Calculated properties

| compound | case | method | electron affinity [eV] |
|---|---|---|---|
| B3 BeTe | (1 1 0)-oriented surface, t_film = 9.9 Å | LAK | 3.30 |